DFT-HSE06 predicts that HfBi2Sb (Cmc21) has a cell volume per atom of 26.4 Å^3/atom.

MVS predicts that ordered Cs₀.₅K₀.₅CaAs (#99) has a harmonic average of the effective mass of holes over crystal directions of 0.990 m0 and a median of the optical transition energies of 4.673 eV.

DFT-r2SCAN gives ZrMn₆GaSi₅ (#187) a cell volume per atom of 13.2 Å^3/atom.

DFT-HSE06 gives Al4SnSb2Se (I-42m) a computed band gap of 1.50 eV.